DFT results

At the r²SCAN level, Cu4Ge2ScSi2Y2 (space group #71) shows a G-modulus of 81.4 GPa, a Young's modulus (Y) of 197 GPa, a Poisson's ratio ν of 0.21, a D_calc of 6.21 g/cm^3, a bulk modulus B of 114 GPa and a universal anisotropy index A^U of 0.08. According to r²SCAN, BaGaZn2 (space group #166) has a D(EF) of 0.66 per eV per atom. At the r2SCAN+rVV10 level, C14H15ClHg2I2N2OS (space group P-1) shows a mean atoms-in-molecules (AIM) charge on I of -0.38 e and a mean atoms-in-molecules (AIM) charge on Cl of -0.55 e. At the HSE06 level, Cl3Mn8O10 (space group #1) shows a computed bandgap energy of 2.51 eV.